- GaGeSe3 (P-31m): r²SCAN+rVV10 ab-plane hole mass 1.5 mₑ, hole mass parallel to the c-axis 0.59 mₑ
- triclinic PdAuF6 (P-1): r²SCAN effective mass of holes at an angle of 15° to [01−1] 0.68 mₑ, effective mass of holes at an angle of 11° to [011] 6.2 mₑ
- monoclinic Rb3VO3S (P21/m): r²SCAN hole effective mass along [010] 6.3 mₑ, m* of holes at 21° from the a-axis 48 mₑ
- monoclinic Rb2BiNpTe4 (P2/m): r²SCAN+rVV10 [101] hole mass 1.2 mₑ, hole effective mass along [010] 1.9 mₑ
- orthorhombic Ca3Se2S (Immm): r²SCAN+rVV10 mh* (∥ a) 0.50 mₑ, hole mass parallel to the c-axis 0.84 mₑ, hole effective mass along [010] 0.98 mₑ
- tetragonal tritin tetroxide (P42/mbc): r²SCAN ab-plane hole mass 1.5 mₑ, hole mass parallel to the c-axis 1.4 mₑ
- rhombohedral SrPbTe2 (R-3m): r²SCAN+rVV10 ab-plane hole mass 0.42 mₑ, hole mass parallel to the c-axis 0.71 mₑ
- rhombohedral ScAl(BO3)2 (R-3): r²SCAN ab-plane hole mass 1.9 mₑ, hole mass parallel to the c-axis 2.7 mₑ
- YU2O6 (Imm2): r²SCAN+U hole effective mass along [010] 6.1 mₑ, hole mass parallel to the c-axis 48 mₑ
- hexagonal La3CuSiSe7 (P63): r²SCAN+rVV10 ab-plane hole mass 1.3 mₑ, hole mass parallel to the c-axis 5.0 mₑ
- monoclinic YCuSnSe3 (P21/m): r²SCAN hole effective mass at 7° from the c axis 0.86 mₑ, effective mass of holes at 7° to the bc-plane normal 1.2 mₑ, hole effective mass along [010] 3.0 mₑ
- Sr4As2O (I4/mmm): r²SCAN+rVV10 ab-plane hole mass 0.94 mₑ, hole mass parallel to the c-axis 1.1 mₑ
- tetragonal Ba2LaCu2TaO8 (P4/mmm): r²SCAN ab-plane hole mass 0.44 mₑ
- monoclinic BaOsO4I (C2/m): r²SCAN+rVV10 hole effective mass at 2° from the c axis 1.9 mₑ, effective mass of holes at 2° to the bc-plane normal 25 mₑ
- triclinic zinc metavanadate (P-1): r²SCAN effective mass of holes at an angle of 12° to [110] 3.0 mₑ, effective mass of holes at an angle of 24° to [1−11] 4.4 mₑ, effective mass of holes at an angle of 16° to [011] 5.7 mₑ
- tetragonal Cu2InGaTe4 (I-42m): r²SCAN+rVV10 ab-plane hole mass 0.47 mₑ, hole mass parallel to the c-axis 0.46 mₑ
- C18H12CuN2O2 (P21/c): r²SCAN+rVV10 effective mass of holes at 16° to the bc-plane normal 2.1 mₑ, hole effective mass along [010] 5.7 mₑ
- rhombohedral Rb2Pd3PtO6 (R-3m): r²SCAN ab-plane hole mass 1.4 mₑ
- orthorhombic Ag2HgSeCl2 (Cmc21): r²SCAN+rVV10 hole effective mass along [010] 1.3 mₑ, hole mass parallel to the c-axis 4.7 mₑ, mh* (∥ a) 11 mₑ
- triclinic C16H20Br6N6O2Re (P-1): r²SCAN+rVV10 m* of holes at 16° from the a-axis 28 mₑ, hole effective mass at 22° from the normal to the ac plane 36 mₑ
- tetragonal Y2GeMoO8 (I-4): r²SCAN ab-plane hole mass 4.2 mₑ, hole mass parallel to the c-axis 13 mₑ
- triclinic CaBr4 (P-1): r²SCAN+rVV10 effective mass of holes at an angle of 10° to [1−10] 0.81 mₑ, effective mass of holes at an angle of 22° to [11−1] 1.7 mₑ, effective mass of holes at an angle of 17° to [101] 9.2 mₑ
- CdMn2I6 (C2/m): r²SCAN+U+rVV10 hole effective mass along [010] 0.83 mₑ, hole effective mass mh* at 12° from the (001) normal 6.3 mₑ, m* of holes at 12° from the a-axis 13 mₑ
- Rb2NiCrSe4 (Fddd): r²SCAN+rVV10 hole effective mass along [010] 1.9 mₑ, mh* (∥ a) 6.5 mₑ, hole mass parallel to the c-axis 24 mₑ
- trigonal Ba3Mg2Cu2Sb4 (P-3m1): r²SCAN+rVV10 ab-plane hole mass 0.19 mₑ, hole mass parallel to the c-axis 3.3 mₑ
- Cd2MnI6 (P-31m): r²SCAN+U+rVV10 ab-plane hole mass 1.5 mₑ, hole mass parallel to the c-axis 3.4 mₑ
- triclinic Rb3Ag2HAs4O14 (P-1): r²SCAN mh* (∥ a) 1.6 mₑ
- orthorhombic lithium antimonate (Pnna): r²SCAN hole mass parallel to the c-axis 1.2 mₑ, hole effective mass along [010] 4.3 mₑ, mh* (∥ a) 8.6 mₑ
- CaAs2O6 (P63/mcm): r²SCAN ab-plane hole mass 13 mₑ, hole mass parallel to the c-axis 1.5 mₑ
- triclinic Pb2VO2F5 (P-1): r²SCAN effective mass of holes at an angle of 16° to [1−1−1] 2.0 mₑ, effective mass of holes at an angle of 13° to [110] 2.4 mₑ, effective mass of holes at an angle of 13° to [101] 8.7 mₑ
- monoclinic AgCu4(AsO4)3 (C2/c): r²SCAN hole effective mass at 3° from the c axis 2.7 mₑ, effective mass of holes at 3° to the bc-plane normal 17 mₑ
- monoclinic Ag2RhF8 (C2/m): r²SCAN hole effective mass along [010] 25 mₑ, hole effective mass at 12° from the c axis 34 mₑ